Calculated properties

Ga2TcHf2 in P4/mbm, (221) face
functional: r2SCAN
specific surface energy: 2.23 J/m2

PdAl31Bi16Sb16 in C2, (001) surface
functional: r2SCAN+rVV10
specific surface energy: 0.83 J/m2

Al3Ni2Ba in Cmcm, (310) face, non-spin-polarized
functional: r2SCAN
specific surface energy: 1.16 J/m2

Be2CuRh in P4/mmm, (100) face
functional: r2SCAN
specific surface energy: 2.23 J/m2

AgIr7Co24Sc16 in C2/m, (20-1) face
functional: r2SCAN
specific surface energy: 1.92 J/m2

NiCaGe2 in Cmcm, (131) face, non-spin-polarized
functional: r2SCAN
specific surface energy: 0.97 J/m2

GaCu2Te3 in Imm2, (100) face
functional: r2SCAN
specific surface energy: 0.42 J/m2

Zn8Cu15TlGe8S32 in P-4, (111) face
functional: r2SCAN
remark: may be polar
specific surface energy: 0.45 J/m2

ZnPtCa in Pnma, (101) face
functional: r2SCAN
specific surface energy: 0.92 J/m2

Al3Co3Si4 in Im-3m, (110) face, non-spin-polarized
functional: r2SCAN
specific surface energy: 1.77 J/m2

SmRh3Si2 in P6/mmm, (21-31) surface
functional: r2SCAN
specific surface energy: 1.86 J/m2

NbGe in Pnma, (001) face
functional: r2SCAN
specific surface energy: 1.07 J/m2

SnMg3La4 in R-3m, (10-14) face
functional: r2SCAN+rVV10
specific surface energy: 1.06 J/m2

Al2SiS in I-42d, (101) face
functional: r2SCAN
specific surface energy: 0.92 J/m2

Pd3ErS4 in Pm-3n, (110) face
functional: RPBE
remark: perhaps lowered by a distortion
specific surface energy: 0.58 J/m2

SnNiY in Pnma, (100) face, non-spin-polarized
functional: r2SCAN
specific surface energy: 1.39 J/m2

Al2GaP3 in Cc, (101) face
functional: r2SCAN
specific surface energy: 1.00 J/m2

NiSr2Ge3 in P6/mmm, (11-21) face, non-spin-polarized
functional: r2SCAN
specific surface energy: 0.93 J/m2

Be2Ge2AsP3 in C2, (40-1) surface
functional: r2SCAN
specific surface energy: 1.15 J/m2

TiV4W in F-43m, (311) surface
functional: r2SCAN
specific surface energy: 2.65 J/m2

BePd2Li in Fm-3m, (111) face
functional: r2SCAN
specific surface energy: 1.62 J/m2

TaPrO4 in P2_1/c, (10-2) face
functional: r2SCAN
specific surface energy: 1.10 J/m2

Sr8As5Te in I-4, (101) face
functional: r2SCAN+rVV10
specific surface energy: 0.78 J/m2

Sc5Te8 in C2/m, (001) face
functional: r2SCAN
specific surface energy: 0.42 J/m2

ordered Mg0.8Zn0.2S in I-4, (130) face
functional: r2SCAN
specific surface energy: 0.77 J/m2

InAg3F6 in P2_1/c, (001) face
functional: r2SCAN
specific surface energy: 0.38 J/m2

Sn2PdLa in Cmcm, (001) face
functional: r2SCAN
specific surface energy: 0.83 J/m2

BeAg2GeSe4 in I-42m, (112) face
functional: r2SCAN+rVV10
remark: may be polar
specific surface energy: 0.49 J/m2

epsilon-FeSi-type NiSi, (110) face, non-spin-polarized
functional: PBEsol
specific surface energy: 1.24 J/m2

La3BeScS7 in P63, (10-11) surface
functional: r2SCAN
specific surface energy: 0.70 J/m2

Ni5O8 in R-3m, (10-17) face
functional: r2SCAN+U+rVV10
remark: may be polar
specific surface energy: 1.53 J/m2

GdFe4B in P6/mmm, (21-31) surface
functional: r2SCAN
specific surface energy: 2.29 J/m2